Na4ScRh3O8 (space group R-3m) by r2SCAN shifted to the HSE06 gap -> static index of refraction (electronic only) 2.17, ion-clamped dielectric constant 4.72, refractive index n (λ = 589 nm) 2.26, long-wavelength Δn 0.247, Δn at 589 nm 0.288, constringence 18
AgGe$_2$Na$_5$S$_7$ (space group C2/c) by r2SCAN shifted to the HSE06 gap -> static index of refraction (electronic only) 2.11, ion-clamped dielectric constant 4.46, refractive index n (λ = 589 nm) 2.21, long-wavelength Δn 0.076, Δn at 589 nm 0.086, constringence 15
Sr3BiV3O12 (space group C2/m) by r2SCAN shifted to the HSE06 gap + spin-orbit coupling -> static index of refraction (electronic only) 2.09, ion-clamped dielectric constant 4.36, refractive index n (λ = 589 nm) 2.16, long-wavelength Δn 0.051, Δn at 589 nm 0.047, constringence 21
lithium thallium zinc bromide (LiTlZnBr$_4$) (space group P2$_1$/m) by r2SCAN+rVV10 shifted to the HSE06 gap -> static index of refraction (electronic only) 1.94, ion-clamped dielectric constant 3.78, refractive index n (λ = 589 nm) 2.00, long-wavelength Δn 0.074, Δn at 589 nm 0.085, constringence 25
chromium vanadium oxide (CrVO$_3$) (space group P1) by r2SCAN+U shifted to the HSE06 gap -> static index of refraction (electronic only) 2.34, ion-clamped dielectric constant 5.50, refractive index n (λ = 589 nm) 2.50, long-wavelength Δn 0.026, Δn at 589 nm 0.051, absorption threshold for vertical transitions at α = 1 μm⁻¹ 2.48 eV
KVF6 (space group R-3) by r2SCAN shifted to the HSE06 gap -> static index of refraction (electronic only) 1.67, ion-clamped dielectric constant 2.78, refractive index n (λ = 589 nm) 1.70, long-wavelength Δn 0.011, Δn at 589 nm 0.010, constringence 25
KZn2PuCl8 (space group R-3) by r2SCAN+rVV10 shifted to the HSE06 gap -> static index of refraction (electronic only) 1.69, ion-clamped dielectric constant 2.85, refractive index n (λ = 589 nm) 1.71, long-wavelength Δn 0.018, Δn at 589 nm 0.019, constringence 52
potassium strontium indium bromide (KSr$_2$InBr$_6$) (space group R3) by r2SCAN+rVV10 shifted to the HSE06 gap -> static index of refraction (electronic only) 1.78, ion-clamped dielectric constant 3.18, refractive index n (λ = 589 nm) 1.83, long-wavelength Δn 0.022, Δn at 589 nm 0.024, constringence 22